Simulation summary

Compound & Case & Functional & Remark & Isotropic ¹¹⁵In hyperfine coupling [MHz] & Principal ¹¹⁵In hyperfine value (smallest in size) [MHz] & Principal ¹¹⁵In hyperfine value (middle in size) [MHz] & Principal ¹¹⁵In hyperfine value (largest in size) [MHz] \\
\hline
InGaZnO$_{4}$ quenched into the amorphous state at 3 K ps⁻¹ & In atom (neighbours O at 2.10, 2.13, 2.18, 2.23 and 2.39 Å; nearest metal In at 3.17 Å; 2.09 Å from the defect) at an O vacancy holding one H (charge 0; as H on metal; the missing O was bonded to 2 In and 1 Zn; nearest metals In at 1.9 Å, In at 2.1 Å, Zn at 2.1 Å, Ga at 3.3 Å and Zn at 3.4 Å) & DFT (r2SCAN) & not checked against measurements; a learned potential made the glass; it may ionize in a larger cell; this method's Ga and In couplings were 30 to 70% too small in two measured radicals; the isotropic part lacks core polarization; this form is never the stable one in HSE06 & 1574 & 1544 & 1546 & 1631 \\